DFT results

hexagonal GaYO3 (space group P6_3cm, #185), neutral vacancy on the O sublattice, under oxygen-rich conditions by r²SCAN => defect formation enthalpy ΔH_f 4.86 eV
Pt3Sc (space group R-3m, #166), neutral vacancy on the Sc sublattice, under scandium-rich conditions by r²SCAN => defect formation enthalpy ΔH_f 5.45 eV
InScSe2 (space group R-3m, #166), neutral vacancy on the Se sublattice, under selenium-rich conditions by r²SCAN+rVV10 => defect formation enthalpy ΔH_f 3.47 eV
WTi4N5 (space group I4/m, #87), neutral vacancy on the N sublattice, under nitrogen-rich conditions by r²SCAN => defect formation enthalpy ΔH_f 1.58 eV